Simulation summary

Calculations on the reaction SiH3* → SiH* + H2(g) (elimination from an adsorbed fragment; the group's H leaves with one of its own H atoms) at the two atoms of one dimer (Si-SiH3 and Si-H) on otherwise H-saturated Si(001)(2×1) (2.36 nm² surface cell) with RPBE//r²SCAN+rVV10 (remark: not checked against measurements) yield an activation barrier of 1.99 eV, a reverse barrier (from the adsorbed products) of 0.11 eV and an overall barrier (largest rise from any state to a later one, desorption included) of 2.10 eV.